Calculated properties

At the PBEsol level, random substitution of aluminum by nickel in trigonal Ni2Al3 [P-3m1] (10% of Al sites, equivalent to 6.0 per 100 total lattice sites) shows a typical Ni–Ni NN distance of 2.52 angstrom, a typical shortest Ni–Al distance for each Ni atom of 2.39 angstrom and a typical Al–Al NN distance of 2.72 angstrom.
According to RPBE at r²SCAN's lattice, interstitial C in monoclinic ZrO2 [P21/c] (charge +2, C1 symmetry, local vibrational mode: the highest of 3) (remark: its lab check passed, but had no case like this) has a wave number within the harmonic approximation of 1249 cm-1.
At the HSE06 level, B on In's site in zinc-blende InSb [F-43m] (with the pure elements as reservoirs) (remark: an unsure finite-size correction; not checked against measurements) shows a formation energy with the Fermi level at midgap of 2.33 eV, a defect charge state q (EF at midgap) of 0.00 e and a formation energy at the VBM for charge state 0 of 2.33 eV.
At the transition-state theory on r²SCAN+rVV10 level, the reaction O-H* + O-InMe2* → (O)2InMe* + CH4 (later ligand exchange; following O-H* + InMe3 → O-InMe2* + CH4; the grafted In is bonded to one O and one OH of the surface) on hydroxylated cubic bixbyite In2O3(111) with 3.4 bridging OH groups per nm² (1.78 nm² surface cell) (remark: this method missed its lab check on barriers; a lower path may exist) shows a log10 of the rate constant in s⁻¹ at 100 °C of -4.3, a log10 of the rate constant in s⁻¹ at 200 °C of -0.6, a log10 of the rate constant in s⁻¹ at 300 °C of 1.8 and a log10 of the rate constant in s⁻¹ at 400 °C of 3.5.
According to PBEsol, Ga on Ru's site in B2 RuAl [Pm-3m] (remark: not checked against measurements) has an Ω_rel of 2.8 Å³, a rate of change of formation energy with (001) in-plane biaxial tensile strain of -41 meV/% and a formation energy change per unit tensile strain under [100] uniaxial stress of -14 meV/%.
According to transition-state theory on optB88-vdW//r²SCAN+rVV10, bis(ethylbenzene)molybdenum adsorbed on NH2/NH-terminated amorphous Si3N4 (4.3 NH2/nm², 4.3 NH/nm²) (1.16 nm² supercell) (remark: not checked against measurements; a structure isn't fully relaxed; crowded by its periodic images; one patch of a glass that a learned potential made; the slab has a lower form) has an activation energy for molecular desorption from the Arrhenius equation at 250 °C of 1.13 eV, a common logarithm of k_des in s⁻¹ for the molecularly adsorbed species leaving intact at 150 °C of 4.5, a common logarithm of k_des in s⁻¹ for the molecularly adsorbed species leaving intact at 250 °C of 7.1, a common logarithm of k_des in s⁻¹ for the molecularly adsorbed species leaving intact at 350 °C of 8.8 and a common logarithm of k_des in s⁻¹ for the molecularly adsorbed species leaving intact at 450 °C of 10.0.
According to r²SCAN with semicore states, a Zn atom (bonded to 4 O at 1.85 to 2.09 Å) in amorphous InGaZnO4 (cooled at 270 K/ps) (defect-free, quenched sample 2) (remark: such values missed their lab check; a learned potential made the glass) has a ⁶⁷Zn quadrupole coupling constant (C_Q) of -39.1 MHz.
According to r²SCAN+rVV10, SiMe3(OMe) adsorbed on amorphous SiO2 with 4.1 OH per nm² (not dissociated, surface concentration 0.69E14 cm-2) (remark: one small patch, and a learned potential made the glass; the surface is metastable, as it has a lower form) has a net Bader charge of the adsorbate of 0.05 e and a vacuum energy level shift on adsorption of -0.08 eV.
At the HSE06 level, monoclinic HfO2, space group P21/c, doped with calcium (9.38% of cation sites) and containing 4.69% compensating oxygen vacancies (zero external stress, random alloy modelled by one Hf29Ca3O61 SQS) (remark: not checked against measurements) shows a shortest pseudocubic lattice parameter of 5.167 angstrom, a middle pseudocubic lattice parameter of 5.200 angstrom and a pseudocubic long-axis length of 5.316 angstrom.
According to HSE06, a nitrogen interstitial (N_i) in monoclinic HfO2 (total magnetic moment 0 μB for q = +1 and 1 μB for q = 0, metastable configuration at q = 0) (remark: depends on the cell's size) has a trap level Et − Ev (0/+) of 5.55 eV and a trap depth Ec − Et (0/+) of 0.17 eV.
According to rev-vdW-DF2//r²SCAN+rVV10, the reaction [C4H4N]* + HfCl4 → Cl* + [C4H4N]HfCl3* at a full inhibitor layer of pyrrole (bound by pyrrole → C4H4N* + ½ H2; 4.0 per nm²) on bare (111) face of copper (1.48 nm² supercell) (remark: not checked against measurements) has a reaction energy before product desorption, relative to the separated reactants of -1.79 eV.
According to r2SCAN, interstitial H in a stack of monoclinic HfO2(010) between W(110) electrodes with 5.6 more O per nm² (in the electrode, 3.3 Å from interface 1, 9.4×10¹³ cm⁻²) (remark: one site in one model) has a shortest bond length of the H atom, to W of 1.84 angstrom and a Bader charge of the H atom of -0.58 e.
According to r²SCAN on HSE06 geometries, the carbon-vacancy pair (C_Si–V_Si) in diamond cubic Si [Fd-3m] (charge +1, spin 1/2, about C3v symmetry, nucleus: C with 3 Si at 1.91 Å, part of the defect and with the most spin) (remark: sensitive to the k-mesh; in a test radical the isotropic part was over 25% off the all-electron value) has a ¹³C isotropic hyperfine parameter a_iso of 103 MHz and a dipolar ¹³C hyperfine coupling constant T (A∥ = a_iso + 2T) of 45.9 MHz.
According to transition-state theory on rev-vdW-DF2//r²SCAN+rVV10, the reaction CH3O3S* → CH3O2S* + O* at a full inhibitor layer of methanesulfonic acid (bound by MeSO3H → CH3SO3* + ½ H2; 5.7 per nm²) on bare (0001) face of ruthenium (1.57 nm² supercell) (remark: r2SCAN+rVV10 missed its lab check on layers' densities and losses; with estimated vibrations) has a log10 of the forward reaction rate constant in s⁻¹, T = 250 °C of 1.4.
According to DD-r²SCAN, Si on Sn's site in rutile SnO2 [P42/mnm] (in its lowest form at each charge) (remark: not checked against measurements) has a trace of the relaxation volume tensor for q = +1, EF at the VBM of -11.2 Å³ and a relaxation volume (charge state +1, electron reservoir at the CBM) of -2.6 Å³.
According to r2SCAN, an isolated [100] nanowire with a diameter of 0.59 nm, made of orthorhombic TiSi [Pnma] (12 atoms per unit cell, composition Ti6Si6, T = 300 K, transport along the wire axis) (remark: not checked against measurements; partly reconstructed from the ideal cut; magnetic here, unlike the bulk, perhaps spuriously) has a Sharvin conductance at a Fermi-level offset of -0.2 eV of 0.625 G₀, a Sharvin conductance at a Fermi-level offset of -0.1 eV of 0.0611 G₀, a Sharvin conductance at a Fermi-level offset of +0.1 eV of 0.0330 G₀ and a Sharvin conductance at a Fermi-level offset of +0.2 eV of 0.563 G₀.